compound; space group; system; functional; remark; CBM effective mass [m0]
rosiaite-type calcium metaantimonate; -; +2.4% biaxial strain in the (10-10) plane; LDA; -; 0.38
Pb2ZrHfO6; P4mm; -; LDA; -; 0.33
Sr2BiNbO6; Pmm2; -; PBEsol; -; 1.79
ZrSi5C6; P3m1; -; GFN1-xTB (tight binding); -; 2.39
GaAlAs2; P3m1; +1.2% biaxial strain in the (0001) plane; LAK; -; 0.12
Y2In3Al2N7; R3m; -; PBEsol; doubtful; 0.39
GeSi2N4; Pm; -1% uniaxial strain along [001]; PBE; -; 0.40
Pb7Bi4Se13; C2/m; -0.5% uniaxial strain along [100]; r2SCAN+rVV10; -; 0.16
matlockite (PbFCl); P4/nmm; at 6 GPa; r2SCAN+rVV10; -; 0.39
Ge3N2O3; Cmc21; -; r2SCAN; -; 0.23
YSc2InN4; P2/m; +1% uniaxial strain along [001], other dimensions held; PBE; -; 0.29
Y6ScInN8; P2/m; -; PBE+rVV10L; -; 0.23
FeSi-type ruthenium monosilicide; -; -; PBEsol; doubtful: the gap is so narrow that the bands may be inverted; 0.92
InGa2Al3Sb6; Cm; -; PBEsol; -; 0.04
Ga6TeSe2S3; -; two-dimensional crystal, +1.6% uniaxial strain along a shortest lattice vector; LDA; -; 0.17
Ba2TiPbO6; Fm-3m; -; PBEsol; -; 0.37
ZrGeSiO6; P2; -; PBE; -; 0.84
2H-copper indium oxide; -; -; AM05; -; 0.50
Li4AgF5; C2/m; -; PBEsol; -; 1.04
Ca3PCl3 perovskite; -; -; PBEsol+D3(BJ); -; 0.45
SnWO5; Pm; -; LAK; doubtful; 0.53
Mg2AsI; R3m; -; PBEsol; -; 0.14
ilmenite cadmium metastannate; R-3; +0.8% uniaxial strain along [0001]; PBEsol; -; 0.16
PbSrHf2O6; Fm-3m; -; PBE; -; 0.37